First-principles data

PBEsol gives SnSi₃O₈ (C2/m) (using the GeSi₃O₈ cell parameters) a calculated band gap of 4.35 eV.

r2SCAN gives TiSi₂O₆ (C222) a ρ_calc of 2.371 g/cc, an average nearest-neighbor distance of 1.635 angstrom, a unit cell dimension a of 5.132 angstrom, a b lattice parameter of 9.406 angstrom, a cell parameter along the c axis of 5.805 angstrom and a mean Ti-site bond distance (CN = 4) of 1.802 angstrom.

SevenNet-0 (machine-learned potential) gives YAgOSe (R3m) a lowest optical phonon frequency at Γ (imaginary shown as negative) of 86.18 cm⁻¹.

HSE06 gives zinc-blende AlP a calculated band gap of 2.34 eV. Measurements on it find a band gap of 2.5 eV (300 K).